DFT results

When Zr$_{11}$Sb$_{18}$ in I$\bar{4}$2d is calculated with DFT (r2SCAN), the average partial charge on zirconium by Bader partitioning is 1.40 e and the average partial charge on antimony by Bader partitioning is -0.85 e.
When Cs2Rb2Sb2O5 in Cm is calculated with r2SCAN+rVV10, the average partial charge on cesium by Bader partitioning is 0.82 e, the average partial charge on rubidium by Bader partitioning is 0.85 e, the average partial charge on antimony by Bader partitioning is 1.68 e and the average partial charge on oxygen by Bader partitioning is -1.34 e.